Q: What does HSE06 ΔSCF on r²SCAN+rVV10 geometries give for a surface Zr atom (bonded to 6 O, and to O of the adsorbate; 1.6 Å below the adsorbate-free surface's top heavy atom) beside intact adsorbed CF3COOH on hydroxylated monoclinic ZrO2 (-111) facet with 4.5 μ-OH groups per nm² (areal coverage of 0.75 per square nanometer) (remark: its lab check passed, but had no case like this; at best metastable, as a reacted form is lower; a bond of the surface opens; less sure for a transition metal in a compound)?
A: The EB(Zr 3d5/2) − EB(substrate Zr 3d5/2) is 0.24 eV.